Calculated properties

According to r²SCAN+U, Ti3VO8 (space group C222) has a depth of the other spin channel's band edge below the valence band maximum of 1.34 eV and a conduction band edge splitting ΔE_c between spin channels of 0.09 eV. At the r²SCAN+U+rVV10 level, Fr3VBr6 (space group R-3c) shows a depth of the other spin channel's band edge below the valence band maximum of 0.32 eV and a conduction band edge splitting ΔE_c between spin channels of 1.24 eV. At the r²SCAN level, Ra2SrReO6 (space group R-3) shows a depth of the other spin channel's band edge below the valence band maximum of 2.65 eV and a conduction band edge splitting ΔE_c between spin channels of 0.04 eV. At the r²SCAN+U level, Sr2TiF7 (space group P21/c) shows a depth of the other spin channel's band edge below the valence band maximum of 3.90 eV and a conduction band edge splitting ΔE_c between spin channels of 0.73 eV. At the r²SCAN+rVV10 level, CsZnCrTe3 (space group P21/m) shows a depth of the other spin channel's band edge below the valence band maximum of 0.16 eV and a conduction band edge splitting ΔE_c between spin channels of 0.99 eV. At the r²SCAN+rVV10 level, C24H24CoN6O4 (space group P-1) shows a depth of the other spin channel's band edge below the valence band maximum of 0.60 eV and a conduction band edge splitting ΔE_c between spin channels of 0.30 eV. At the r²SCAN level, HfVIrAl (space group F-43m) shows a depth of the other spin channel's band edge below the valence band maximum of 0.58 eV and a conduction band edge splitting ΔE_c between spin channels of 0.33 eV. According to r²SCAN+U, CsSn2VF8 (space group P-1) has a depth of the other spin channel's band edge below the valence band maximum of 0.81 eV and a conduction band edge splitting ΔE_c between spin channels of 1.13 eV. According to r²SCAN+U, Mn11Fe(PO4)12 (space group Pm) has a depth of the other spin channel's band edge below the valence band maximum of 0.03 eV and a conduction band edge splitting ΔE_c between spin channels of 0.12 eV. According to r²SCAN+U, Mn3Cr4CmO12 (space group Im-3) has a depth of the other spin channel's band edge below the valence band maximum of 0.94 eV and a conduction band edge splitting ΔE_c between spin channels of 0.91 eV. According to r²SCAN+U, MnO2 (space group Fd-3m) has a depth of the other spin channel's band edge below the valence band maximum of 0.25 eV and a conduction band edge splitting ΔE_c between spin channels of 0.11 eV. At the r²SCAN+rVV10 level, C2H7GdO8S (space group P-1) shows a depth of the other spin channel's band edge below the valence band maximum of 0.03 eV and a conduction band edge splitting ΔE_c between spin channels of 0.68 eV. According to r²SCAN+rVV10, C26H18Br2Cl2CuN4O6S2 (space group P-1) has a depth of the other spin channel's band edge below the valence band maximum of 0.03 eV and a conduction band edge splitting ΔE_c between spin channels of 0.64 eV. At the r²SCAN+U level, CoCm2(SO4)2(TeO3)2 (space group P-1) shows a depth of the other spin channel's band edge below the valence band maximum of 0.09 eV and a conduction band edge splitting ΔE_c between spin channels of 0.40 eV. At the r²SCAN+rVV10 level, C8H24Cl6N2Re (space group Fm-3m) shows a depth of the other spin channel's band edge below the valence band maximum of 1.20 eV and a conduction band edge splitting ΔE_c between spin channels of 1.24 eV. According to r²SCAN+rVV10, C10H8CaCuO11 (space group C2/c) has a depth of the other spin channel's band edge below the valence band maximum of 0.06 eV and a conduction band edge splitting ΔE_c between spin channels of 1.21 eV. At the r²SCAN+U level, Ag3MnO4 (space group C2/c) shows a depth of the other spin channel's band edge below the valence band maximum of 0.32 eV and a conduction band edge splitting ΔE_c between spin channels of 0.48 eV. According to r²SCAN, Rb2Mg3HgF12 (space group R-3m) has a depth of the other spin channel's band edge below the valence band maximum of 0.05 eV and a conduction band edge splitting ΔE_c between spin channels of 4.73 eV. According to r²SCAN, GdAl3(BO3)4 (space group C2) has a depth of the other spin channel's band edge below the valence band maximum of 0.02 eV and a conduction band edge splitting ΔE_c between spin channels of 1.29 eV. At the r²SCAN+U level, Ca4Zn3FeSi8O24 (space group P1) shows a depth of the other spin channel's band edge below the valence band maximum of 1.34 eV and a conduction band edge splitting ΔE_c between spin channels of 0.04 eV. At the r²SCAN+U level, Cs2NaTiF6 (space group C2/m) shows a depth of the other spin channel's band edge below the valence band maximum of 4.49 eV and a conduction band edge splitting ΔE_c between spin channels of 0.65 eV. At the r²SCAN+U+rVV10 level, K6V3Cl14 (space group P3) shows a depth of the other spin channel's band edge below the valence band maximum of 2.03 eV and a conduction band edge splitting ΔE_c between spin channels of 0.90 eV. According to r²SCAN+U, K2InNpBr6 (space group P21/c) has a depth of the other spin channel's band edge below the valence band maximum of 0.54 eV and a conduction band edge splitting ΔE_c between spin channels of 0.59 eV. According to r²SCAN+rVV10, TlCdPaBr6 (space group P-31c) has a depth of the other spin channel's band edge below the valence band maximum of 2.66 eV and a conduction band edge splitting ΔE_c between spin channels of 0.37 eV. At the r²SCAN+U level, Na2BaCuV2O8 (space group C2/c) shows a depth of the other spin channel's band edge below the valence band maximum of 0.22 eV and a conduction band edge splitting ΔE_c between spin channels of 1.58 eV. At the r²SCAN+rVV10 level, CsPuP2S7 (space group P21/c) shows a depth of the other spin channel's band edge below the valence band maximum of 1.07 eV and a conduction band edge splitting ΔE_c between spin channels of 1.03 eV. At the r²SCAN+U level, Bi4MnFe3O12 (space group P1) shows a depth of the other spin channel's band edge below the valence band maximum of 0.44 eV and a conduction band edge splitting ΔE_c between spin channels of 0.75 eV. According to r²SCAN, EuScO3 (space group Pnma) has a depth of the other spin channel's band edge below the valence band maximum of 0.41 eV and a conduction band edge splitting ΔE_c between spin channels of 3.88 eV. According to r²SCAN, Hg2RhF8 (space group P-1) has a depth of the other spin channel's band edge below the valence band maximum of 0.28 eV and a conduction band edge splitting ΔE_c between spin channels of 1.35 eV. At the r²SCAN+U level, PbIn2UBr8 (space group P-1) shows a depth of the other spin channel's band edge below the valence band maximum of 0.03 eV and a conduction band edge splitting ΔE_c between spin channels of 0.99 eV. According to r²SCAN+U, K3Sr2PuO6 (space group C2/m) has a depth of the other spin channel's band edge below the valence band maximum of 0.80 eV and a conduction band edge splitting ΔE_c between spin channels of 0.41 eV. According to r²SCAN, SrRh2F11 (space group I4/mcm) has a depth of the other spin channel's band edge below the valence band maximum of 0.40 eV and a conduction band edge splitting ΔE_c between spin channels of 1.77 eV.